LAK on r²SCAN geometries gives an O atom (bonded to 4 Ga; 2.76 Å from the defect) at interstitial H (charge +1; as a hydroxyl; nearest metals Ga at 2.3 Å, Ga at 2.4 Å, Ga at 2.5 Å, Ga at 2.6 Å and Ga at 3.4 Å) in a-Ga-Zn-O (cation ratio Ga:Zn = 5:1) (remark: such values missed their lab check; a learned potential made the glass; includes a lasting rearrangement of the glass) a NQCC C_Q for ¹⁷O of 1.89 MHz.
HSE06 on r²SCAN geometries predicts that an O atom (bonded to 2 Ga and 2 Zn; to 2 Ga and 1 Zn without the defect; 3.75 Å from the defect) at interstitial H (charge -1; as H on metal; nearest metals Ga at 1.5 Å, Zn at 2.1 Å, Ga at 2.7 Å, Zn at 2.9 Å and Ga at 3.1 Å) in a-Ga-Zn-O (cation ratio Ga:Zn = 1:1) (remark: such values missed their lab check; a learned potential made the glass; usually not the lowest form at this charge; includes a lasting rearrangement of the glass) has a NQCC C_Q for ¹⁷O of 3.18 MHz.
LAK on r²SCAN geometries gives an O atom (bonded to 1 In and 3 Ga; 3.67 Å from the defect) at an O vacancy (charge +2; the missing O was bonded to 2 In, 1 Ga and 1 Zn; nearest metals In at 2.1 Å, Ga at 2.2 Å, In at 2.3 Å, Zn at 2.6 Å and In at 3.2 Å) in amorphous In-Ga-Zn oxide (In:Ga:Zn = 2:3:1) (remark: such values missed their lab check; a learned potential made the glass) a NQCC C_Q for ¹⁷O of 1.84 MHz.
HSE06 on r²SCAN geometries gives an O atom (bonded to 2 Ga; to 1 In and 2 Ga without the defect; 3.09 Å from the defect) at an O vacancy holding one H (charge +1; as H on metal; the missing O was bonded to 1 In and 2 Ga; nearest metals Ga at 1.6 Å, In at 2.3 Å, Ga at 2.7 Å, Ga at 2.9 Å and Ga at 3.2 Å) in a-In-Ga-O (cation ratio In:Ga = 1:5) (remark: such values missed their lab check; a learned potential made the glass; includes a lasting rearrangement of the glass) a NQCC C_Q for ¹⁷O of 5.35 MHz.
r2SCAN gives an O atom (bonded to 1 Ga and 2 Zn; to 2 Ga and 2 Zn without the defect; 2.13 Å from the defect) at an O vacancy (charge 0; the missing O was bonded to 2 Ga and 2 Zn; nearest metals Zn at 2.1 Å, Ga at 2.2 Å, Ga at 2.2 Å, Zn at 2.3 Å and Ga at 3.5 Å) in amorphous Ga-Zn oxide (Ga:Zn = 2:1) (remark: such values missed their lab check; a learned potential made the glass; the sign means little, as η is near 1) a NQCC C_Q for ¹⁷O of -4.67 MHz and an asymmetry parameter η of the electric field gradient tensor of 0.98.
LAK on r²SCAN geometries predicts that an O atom (neighbours Ga at 1.84 Å (which has 4 O), Zn at 2.04 Å (5 O), Zn at 2.17 Å (4 O), In at 2.22 Å (4 O); 2.71 Å from the defect) at an O vacancy (charge 0; the missing O was bonded to 2 In and 2 Zn; nearest metals In at 1.6 Å, In at 1.8 Å, Zn at 2.3 Å, Zn at 2.5 Å and Zn at 3.2 Å) in amorphous 3:1:1 indium-gallium-zinc oxide (remark: such values missed their lab check; a learned potential made the glass; includes a lasting rearrangement of the glass) has a NQCC C_Q for ¹⁷O of -4.61 MHz and an asymmetry parameter η of the electric field gradient tensor of 0.78.
LAK on r²SCAN geometries gives an O atom (bonded to 3 In and 1 Ga; 2.63 Å from the defect) at an O vacancy (charge +2; the missing O was bonded to 3 In and 1 Ga; nearest metals In at 2.2 Å, In at 2.3 Å, Ga at 2.4 Å, In at 2.5 Å and In at 3.3 Å) in amorphous 2:1:1 indium-gallium-zinc oxide (remark: such values missed their lab check; a learned potential made the glass) a NQCC C_Q for ¹⁷O of -2.75 MHz.
r²SCAN with semicore states gives an O atom (bonded to 1 In and 2 Ga at 1.83 to 2.10 Å) in a-In-Ga-O (cation ratio In:Ga = 1:2) (defect-free, quenched sample 8) (remark: such values missed their lab check; a learned potential made the glass) a NQCC C_Q for ¹⁷O of 5.38 MHz.
r2SCAN gives an O atom (bonded to 3 Ga; 2.42 Å from the defect) at interstitial H (charge -1; as a hydroxyl; nearest metals Ga at 2.4 Å, In at 2.4 Å, Ga at 2.5 Å, Zn at 2.6 Å and Ga at 2.7 Å) in amorphous 1:4:1 indium-gallium-zinc oxide (remark: such values missed their lab check; a learned potential made the glass; metals trap two of the electrons, and in HSE06 such forms are almost never as stable as charge +1) a NQCC C_Q for ¹⁷O of 5.13 MHz and an asymmetry parameter η of the electric field gradient tensor of 0.24.
LAK on r²SCAN geometries gives an O atom (bonded to 4 Zn; 3.24 Å from the defect) at interstitial H (charge -1; as H on metal; nearest metals Zn at 1.7 Å, Zn at 1.8 Å, Zn at 2.2 Å, Zn at 2.7 Å and Zn at 2.7 Å) in a-In-Zn-O (cation ratio In:Zn = 1:5) (remark: such values missed their lab check; a learned potential made the glass; usually not the lowest form at this charge) a NQCC C_Q for ¹⁷O of -1.60 MHz.
LAK on r²SCAN geometries gives an O atom (bonded to 3 Ga; 2.80 Å from the defect) at an O vacancy holding two H (charge 0; as two H on metals; the missing O was bonded to 3 Ga; nearest metals Ga at 1.9 Å, Ga at 2.2 Å, Ga at 2.6 Å, Ga at 2.7 Å and Ga at 2.9 Å) in amorphous Ga2O3 (remark: such values missed their lab check; a learned potential made the glass) a NQCC C_Q for ¹⁷O of 4.52 MHz.
LAK on r²SCAN geometries predicts that an O atom (bonded to 4 In; 3.74 Å from the defect) at interstitial H (charge +1; as a hydroxyl; nearest metals In at 2.6 Å, In at 2.6 Å, In at 2.6 Å, In at 2.8 Å and In at 3.2 Å) in a-In-Ga-O (cation ratio In:Ga = 3:1) (remark: such values missed their lab check; a learned potential made the glass; includes a lasting rearrangement of the glass) has a NQCC C_Q for ¹⁷O of 1.03 MHz.